Simulation summary

## the reaction Rh(acac)(cod)* → Rh(cyclo[CH2CH2CHCHCH2CHCHCH])(acac)* + H* on Rh(111) precovered with 5.1 O per nm², 1.57 nm² cell, acac: acetylacetonate, cod: 1,5-cyclooctadiene
harmonic transition-state theory on rev-vdW-DF2 results
remark: this method missed its lab check on clean surfaces' barriers; may be too fast, as any rise to the separated fragments isn't counted
log10 of the rate constant of the forward reaction in s⁻¹ at 200 °C: 4.3
log10 of the rate constant of the forward reaction in s⁻¹ at 300 °C: 5.7
log10 of the rate constant of the forward reaction in s⁻¹ at 400 °C: 6.7

## the reaction Hf(NH)F4* → Hf(HF)NF3* on Hf/N-terminated HfN(100)
harmonic transition-state theory on r2SCAN+rVV10//rev-vdW-DF2 results
remark: the same calculation in rev-vdW-DF2 missed its lab check on barriers; no saddle, and the path may rise further
log10 of the rate constant of the forward reaction in s⁻¹ at 200 °C: -24.5
log10 of the rate constant of the forward reaction in s⁻¹ at 300 °C: -17.7
log10 of the rate constant of the forward reaction in s⁻¹ at 400 °C: -13.0
log10(k$_{rev}$/s⁻¹) at 300 °C: 7.0

## reaction Mo(cyclo[CCHCHCHCH])(Cp)* → Mo(Cp)* + cyclo[CCHCHCHCH]* on Mo(321)
harmonic transition-state theory on RPBE//rev-vdW-DF2 results
remark: an adsorbate's ring lies on the surface, and has nearly left its metal
log10 of the rate constant of the forward reaction in s⁻¹ at 200 °C: 10.0
log10 of the rate constant of the forward reaction in s⁻¹ at 300 °C: 10.5
log10 of the rate constant of the forward reaction in s⁻¹ at 400 °C: 10.9

## the reaction Ni(EtCp)2* → Ni(cyclo[C(CHCH3)CHCHCHCH])(EtCp)* + H* on Ni/Si-terminated NiSi(111) precovered with 2.6 H per nm², 1.54 nm² cell
harmonic transition-state theory on r2SCAN+rVV10//rev-vdW-DF2 results
remark: the same calculation in rev-vdW-DF2 missed its lab check on clean surfaces' barriers; may be too fast, as any rise to the separated fragments isn't counted
log10 of the rate constant of the forward reaction in s⁻¹ at 200 °C: 4.5
log10 of the rate constant of the forward reaction in s⁻¹ at 300 °C: 6.1
log10 of the rate constant of the forward reaction in s⁻¹ at 400 °C: 7.2

## reaction RuCp2* → Ru(cyclo[CCHCHCHCH])(Cp)* + H* on Ru(0001) precovered with 3.8 CO per nm², lateral cell area: 1.59 nm²
harmonic transition-state theory on RPBE//rev-vdW-DF2 results
remark: may be too fast, as any rise to the separated fragments isn't counted; the reactant is unbound in this method, so this means little
log10 of the rate constant of the forward reaction in s⁻¹ at 200 °C: 11.1
log10 of the rate constant of the forward reaction in s⁻¹ at 300 °C: 11.5
log10 of the rate constant of the forward reaction in s⁻¹ at 400 °C: 11.7

## reaction CoCp(CO)2* → CoCp(CO)* + CO* on Si-terminated CoSi2(111) precovered with 2.7 N(CH3)2 per nm², lateral cell area: 1.49 nm²
harmonic transition-state theory on r2SCAN+rVV10//rev-vdW-DF2 results
remark: the same calculation in rev-vdW-DF2 missed its lab check on clean surfaces' barriers; may be too fast, as any rise to the separated fragments isn't counted
log10 of the rate constant of the forward reaction in s⁻¹ at 200 °C: 9.7
log10 of the rate constant of the forward reaction in s⁻¹ at 300 °C: 10.3
log10 of the rate constant of the forward reaction in s⁻¹ at 400 °C: 10.7
log10 of the reactive sticking probability at 300 °C, assuming no blocking by the layer: 0.0

## SiHF$_{2}$(ads) → SiF$_{2}$(ads) + H(ads) on the Pt(111) surface
harmonic transition-state theory on RPBE//rev-vdW-DF2 results
remark: the saddle is mainly another motion than the bond's breaking
log10 of the rate constant of the forward reaction in s⁻¹ at 200 °C: 11.5
log10 of the rate constant of the forward reaction in s⁻¹ at 300 °C: 11.7
log10 of the rate constant of the forward reaction in s⁻¹ at 400 °C: 11.7
log10 of the site-normalized backward rate constant in s⁻¹ at unit coverages, 300 °C: 3.4

## surface reaction RuCl4(ads) + H(ads) → RuCl3(ads) + HCl(ads) on Al/Ru-terminated RuAl(110)
harmonic transition-state theory on optB88-vdW//rev-vdW-DF2 results
remark: the same calculation in rev-vdW-DF2 missed its lab check on barriers; only an estimate, as no saddle converged
log10 of the forward rate coefficient in s⁻¹ per surface site at 200 °C, for unit coverages of the reactants: -9.6
log10 of the forward rate coefficient in s⁻¹ per surface site at 300 °C, for unit coverages of the reactants: -5.2
log10 of the forward rate coefficient in s⁻¹ per surface site at 400 °C, for unit coverages of the reactants: -2.1
log10 of the site-normalized backward rate constant in s⁻¹ at unit coverages, 300 °C: 10.5

## the reaction AlH3I* → AlH3* + I* on Al-terminated D023-ZrAl3(110)
harmonic transition-state theory on optB88-vdW//rev-vdW-DF2 results
remark: the same calculation in rev-vdW-DF2 missed its lab check on barriers
log10 of the rate constant of the forward reaction in s⁻¹ at 200 °C: 11.6
log10 of the rate constant of the forward reaction in s⁻¹ at 300 °C: 11.7
log10 of the rate constant of the forward reaction in s⁻¹ at 400 °C: 11.8
log10 of the site-normalized backward rate constant in s⁻¹ at unit coverages, 300 °C: 8.4

## surface reaction SiH$_{3}$SiHSiH$_{3}$(a) → SiH$_{3}$SiH(a) + SiH$_{3}$(a) on (Sc,Si)-terminated ScSi(010) in the c < a < b axis convention
harmonic transition-state theory on rev-vdW-DF2 results
remark: this method missed its lab check on barriers
log10 of the rate constant of the forward reaction in s⁻¹ at 200 °C: 9.7
log10 of the rate constant of the forward reaction in s⁻¹ at 300 °C: 10.1
log10 of the rate constant of the forward reaction in s⁻¹ at 400 °C: 10.4
log10 of the site-normalized backward rate constant in s⁻¹ at unit coverages, 300 °C: 4.9

## MoP(PF$_{3}$)* dissociation to MoP* + PF$_{3}$* on β-Mo$_{2}$N(001) (Mo/N termination)
harmonic transition-state theory on r2SCAN+rVV10//rev-vdW-DF2 results
remark: the same calculation in rev-vdW-DF2 missed its lab check on barriers; an earlier saddle may be higher; further bonds break past the saddle
log10 of the rate constant of the forward reaction in s⁻¹ at 200 °C: 7.3
log10 of the rate constant of the forward reaction in s⁻¹ at 300 °C: 8.2
log10 of the rate constant of the forward reaction in s⁻¹ at 400 °C: 8.9
log10 of the site-normalized backward rate constant in s⁻¹ at unit coverages, 300 °C: 11.5

## dissociation of adsorbed cyclo[CH(SiI$_{3}$)CHCHCHCH] into adsorbed Cp and SiI$_{3}$ on the Si-terminated (10$\bar{1}$1) surface of hexagonal MoSi$_{2}$
harmonic transition-state theory on RPBE//rev-vdW-DF2 results
log10 of the rate constant of the forward reaction in s⁻¹ at 200 °C: 0.3
log10 of the rate constant of the forward reaction in s⁻¹ at 300 °C: 2.7
log10 of the rate constant of the forward reaction in s⁻¹ at 400 °C: 4.4
reactive sticking coefficient at 300 °C (log10): -16.7

## reaction Ir(CH2CHCHCH2)(Cp)* → Ir(CH2CHCCH2)(Cp)* + H* on Ir(211) precovered with 7.7 CO per nm², lateral cell area: 1.82 nm²
harmonic transition-state theory on optB88-vdW//rev-vdW-DF2 results
remark: the same calculation in rev-vdW-DF2 missed its lab check on clean surfaces' barriers; may be too fast, as any rise to the separated fragments isn't counted
log10 of the rate constant of the forward reaction in s⁻¹ at 200 °C: 4.4
log10 of the rate constant of the forward reaction in s⁻¹ at 300 °C: 6.0
log10 of the rate constant of the forward reaction in s⁻¹ at 400 °C: 7.1
log10 of the reactive sticking probability at 300 °C, assuming no blocking by the layer: 0.0

## reaction Al(CH3)3* → Al(CH3)2* + CH3* on Al-terminated θ-CuAl2(001) precovered with 1.1 iPr-amd per nm², 1.83 nm² cell, iPr-amd: N,N'-diisopropylacetamidinate
harmonic transition-state theory on rev-vdW-DF2 results
remark: this method missed its lab check on clean surfaces' barriers
log10 of the rate constant of the forward reaction in s⁻¹ at 200 °C: 8.6
log10 of the rate constant of the forward reaction in s⁻¹ at 300 °C: 9.2
log10 of the rate constant of the forward reaction in s⁻¹ at 400 °C: 9.6
log10 of the site-normalized backward rate constant in s⁻¹ at unit coverages, 300 °C: 7.2
log10 of the reactive sticking probability at 300 °C, assuming no blocking by the layer: -0.6

## reaction SiH3CH3* → CH3* + SiH3* on Ru/Si-terminated CsCl-type RuSi(110) precovered with 2.1 tmm per nm², 0.97 nm² cell, tmm: trimethylenemethane
harmonic transition-state theory on r2SCAN+rVV10//rev-vdW-DF2 results
remark: the same calculation in rev-vdW-DF2 missed its lab check on clean surfaces' barriers; it may split as it lands; the surface itself rearranges
log10 of the rate constant of the forward reaction in s⁻¹ at 200 °C: -10.2
log10 of the rate constant of the forward reaction in s⁻¹ at 300 °C: -6.2
log10 of the rate constant of the forward reaction in s⁻¹ at 400 °C: -3.4

## reaction Al(N(CH3)2)3I* → Al(N(CH3)2)2I* + N(CH3)2* on Al/Cu-terminated η2-CuAl(001) (axes b < c < a)
harmonic transition-state theory on optB88-vdW//rev-vdW-DF2 results
remark: the same calculation in rev-vdW-DF2 missed its lab check on barriers; DFT didn't follow the whole path
log10 of the rate constant of the forward reaction in s⁻¹ at 200 °C: 5.2
log10 of the rate constant of the forward reaction in s⁻¹ at 300 °C: 6.6
log10 of the rate constant of the forward reaction in s⁻¹ at 400 °C: 7.6
log10 of the site-normalized backward rate constant in s⁻¹ at unit coverages, 300 °C: 2.4

## reaction Ni(tmeda)Cl2* → Ni(CH3N(CH3)CH2CHN(CH3)CH3)Cl2* + H* on Al/Ni-terminated NiAl(110) precovered with 5.5 C2H5 per nm², 1.64 nm² cell, tmeda: tetramethylethylenediamine
harmonic transition-state theory on rev-vdW-DF2 results
remark: this method missed its lab check on clean surfaces' barriers; the layer has a lower arrangement that the search missed; the layer rearranges into a higher form than its reference, and a lower one may exist; the search may have missed a lower arrangement of the layer; the barrier may be too low, as DFT didn't follow the whole path; only an estimate, as no saddle converged; may be too fast, as any rise to the separated fragments isn't counted
log10 of the rate constant of the forward reaction in s⁻¹ at 200 °C: -11.0
log10 of the rate constant of the forward reaction in s⁻¹ at 300 °C: -6.5
log10 of the rate constant of the forward reaction in s⁻¹ at 400 °C: -3.3
log10 of the reactive sticking probability at 300 °C, assuming no blocking by the layer: -15.7

## SiH$_{4}$* → SiH$_{3}$* + H*, Co/Si-terminated CoSi(100), 0.6 iPr-dad nm⁻² precoverage, 1.56 nm² cell, iPr-dad: 1,4-diisopropyl-1,4-diazabutadiene
harmonic transition-state theory on optB88-vdW//rev-vdW-DF2 results
remark: the same calculation in rev-vdW-DF2 missed its lab check on clean surfaces' barriers; an adsorbed state may be short-lived; the saddle has no imaginary mode on a rigid slab; the saddle is mainly another motion than the bond's breaking
log10 of the rate constant of the forward reaction in s⁻¹ at 200 °C: 10.9
log10 of the rate constant of the forward reaction in s⁻¹ at 300 °C: 11.1
log10 of the rate constant of the forward reaction in s⁻¹ at 400 °C: 11.2

## AlH(CH$_{3}$)$_{2}$* → Al(CH$_{3}$)$_{2}$* + H* step on Al-terminated Al$_{3}$Ta(110) at a CH$_{3}$ precoverage of 8.6 nm⁻², lateral cell area: 1.4 nm²
harmonic transition-state theory on RPBE//rev-vdW-DF2 results
remark: an adsorbed state may be short-lived; the layer has a lower arrangement that the search missed; the layer rearranges into a higher form than its reference, and a lower one may exist
log10 of the rate constant of the forward reaction in s⁻¹ at 200 °C: -16.0
log10 of the rate constant of the forward reaction in s⁻¹ at 300 °C: -11.4
log10 of the rate constant of the forward reaction in s⁻¹ at 400 °C: -8.2

## the reaction ZrCp2Cl2* + SiH3* → ZrCp2Cl* + SiH3Cl* on Si-terminated ZrSi2(021) (axes c < a < b)
harmonic transition-state theory on rev-vdW-DF2 results
remark: this method missed its lab check on barriers; the barrier may be far too high, as the path may not begin at the reactant's lowest pose
log10 of the forward rate coefficient in s⁻¹ per surface site at 200 °C, for unit coverages of the reactants: -4.0
log10 of the forward rate coefficient in s⁻¹ per surface site at 300 °C, for unit coverages of the reactants: -1.2
log10 of the forward rate coefficient in s⁻¹ per surface site at 400 °C, for unit coverages of the reactants: 0.9
log10 of the site-normalized backward rate constant in s⁻¹ at unit coverages, 300 °C: 8.5

## reaction Sc(MeCp)3* → Sc(cyclo[C(CH2)CHCHCHCH])(MeCp)2* + H* on Al/Sc-terminated Al3Sc(111) precovered with 6.9 H per nm², lateral cell area: 2.03 nm²
harmonic transition-state theory on rev-vdW-DF2 results
remark: this method missed its lab check on clean surfaces' barriers; the surface itself rearranges; the barrier may be too high, as the path starts above the reactants' lowest state; the search may have missed a lower arrangement of the layer; may be too fast, as any rise to the separated fragments isn't counted
log10 of the rate constant of the forward reaction in s⁻¹ at 200 °C: 0.4
log10 of the rate constant of the forward reaction in s⁻¹ at 300 °C: 2.5
log10 of the rate constant of the forward reaction in s⁻¹ at 400 °C: 4.1

## Ni$_{2}$Al$_{3}$(10$\bar{1}$1) surface reaction AlH$_{2}$(N(CH$_{3}$)$_{3}$) → AlH$_{2}$ + N(CH$_{3}$)$_{3}$ (Al termination, all species adsorbed)
harmonic transition-state theory on RPBE//rev-vdW-DF2 results
remark: only an estimate, as no saddle converged
log10 of the rate constant of the forward reaction in s⁻¹ at 200 °C: 8.4
log10 of the rate constant of the forward reaction in s⁻¹ at 300 °C: 9.4
log10 of the rate constant of the forward reaction in s⁻¹ at 400 °C: 10.1
log10 of the site-normalized backward rate constant in s⁻¹ at unit coverages, 300 °C: 9.9

## reaction Ni(CH2CHCH2)(Cp)* + O* → Ni(Cp)* + CH2CHCH2O* on Ni(111)
harmonic transition-state theory on rev-vdW-DF2 results
remark: this method missed its lab check on barriers; the path may rise further; only an estimate, as no saddle converged
log10 of the forward rate coefficient in s⁻¹ per surface site at 200 °C, for unit coverages of the reactants: 7.6
log10 of the forward rate coefficient in s⁻¹ per surface site at 300 °C, for unit coverages of the reactants: 8.3
log10 of the forward rate coefficient in s⁻¹ per surface site at 400 °C, for unit coverages of the reactants: 8.8
log10 of the site-normalized backward rate constant in s⁻¹ at unit coverages, 300 °C: 2.1

## *HCN → *CH + *N on the Si/Ti-terminated Ti$_{5}$Si$_{3}$(0001) facet
harmonic transition-state theory on rev-vdW-DF2 results
remark: this method missed its lab check on barriers; the program warned about an electronic state
log10 of the rate constant of the forward reaction in s⁻¹ at 200 °C: -3.0
log10 of the rate constant of the forward reaction in s⁻¹ at 300 °C: -0.2
log10 of the rate constant of the forward reaction in s⁻¹ at 400 °C: 1.9
reactive sticking coefficient at 300 °C (log10): 0.0

## Si$_{3}$H$_{8}$* → SiH$_{3}$SiH$_{2}$* + SiH$_{3}$* on silicon-terminated tetragonal WSi$_{2}$(112) with 12.9 preadsorbed O/nm², lateral cell area: 1.24 nm²
harmonic transition-state theory on optB88-vdW//rev-vdW-DF2 results
remark: the same calculation in rev-vdW-DF2 missed its lab check on clean surfaces' barriers; the surface itself rearranges; it may split as it lands; the layer rearranges into a higher form than its reference, and a lower one may exist; may include a further rebuilding of the surface; a lower path may have been missed; no saddle, and the path may rise further
log10 of the rate constant of the forward reaction in s⁻¹ at 200 °C: -22.1
log10 of the rate constant of the forward reaction in s⁻¹ at 300 °C: -16.0
log10 of the rate constant of the forward reaction in s⁻¹ at 400 °C: -11.7

## reaction Ni(CH2CHCH2)(Cp)* → Ni(cyclo[CCHCHCHCH])(CH2CHCH2)* + H* on Si-terminated NiSi2(111) precovered with 5.2 CH2CHCH2 per nm², lateral cell area: 1.15 nm²
harmonic transition-state theory on r2SCAN+rVV10//rev-vdW-DF2 results
remark: the same calculation in rev-vdW-DF2 missed its lab check on clean surfaces' barriers; the surface itself rearranges; the layer rearranges into a lower form than its reference; the layer has a lower arrangement that the search missed; the saddle has no imaginary mode on a rigid slab; counts from the reactant's rearranged layer; the search may have missed a lower arrangement of the layer; a lower path may have been missed; may be too fast, as any rise to the separated fragments isn't counted
log10 of the rate constant of the forward reaction in s⁻¹ at 200 °C: -14.7
log10 of the rate constant of the forward reaction in s⁻¹ at 300 °C: -10.0
log10 of the rate constant of the forward reaction in s⁻¹ at 400 °C: -6.8